formula; space group; case; method; result
Ba₂MnZn₂As₂O₂; I4/mmm; double counting: fixed, kelvin: 600; r2SCAN+DMFT at 600 K with a fixed double counting, paramagnetic; "maximum persistent local magnetic moment along one axis in the paramagnetic state (DMFT) 4.71 μB; largest DMFT instantaneous on-site magnetic moment (z component) 4.74 μB"
GeV₃O₉; Cc; double counting: following, kelvin: 600; r2SCAN+DMFT at 600 K, paramagnetic; maximum persistent local magnetic moment along one axis in the paramagnetic state (DMFT) 0.83 μB